Ta₁₃Cr₃ (Amm2) by DFT-r2SCAN → largest site-resolved magnetic moment 2.58 μB, spontaneous magnetization 0.00 T, magnitude of the spin polarisation P at the Fermi energy 0.00 %
Pd₂Bi (I4/mmm) by DFT-r2SCAN → ΔE_f -0.23 eV atom⁻¹
LaBi(100) surface (Fm3̄m) by DFT-r2SCAN → specific surface energy 0.51 J/m2
Al₂Ge₂O₇ (P2₁/c) by r2SCAN+rVV10 → ΔE_f -2.47 eV atom⁻¹